compound & system & theory & remark & ¹¹⁵In C_Q [MHz] \\
\hline
amorphous ternary oxide containing indium and zinc in a mole ratio of 2 to 1 & In atom (bonded to 6 O; 3.34 Å from the defect) at an O vacancy (charge +2; the missing O was bonded to 1 In and 3 Zn; nearest metals Zn at 1.9 Å, Zn at 2.3 Å, Zn at 2.4 Å, In at 2.5 Å and In at 3.3 Å) & HSE06 on r2SCAN geometries & such values missed their lab check, which had only other elements; a learned potential made the glass & 139 \\